When a B interstitial defect in baddeleyite-type HfO<sub>2</sub> (net spin moment: 1 μB for charge -2, 0 μB for charge -3, metastable defect configuration for charge -2) is calculated with DD-r2SCAN (remark: one charge is never the lowest (negative U); such values missed their lab check), the ΔE<sub>rel</sub> at q = -2, initial geometry q = -3 is 0.94 eV, the Huang–Rhys S of the final charge state -2 after a vertical transition at the geometry of charge state -3 is 28, the ħΩ (charge -2, -2/-3 configuration coordinate) is 26 meV, the ΔE<sub>rel</sub> at q = -3, initial geometry q = -2 is 0.94 eV, the Huang–Rhys S of the final charge state -3 after a vertical transition at the geometry of charge state -2 is 27 and the ħΩ (charge -3, -2/-3 configuration coordinate) is 28 meV.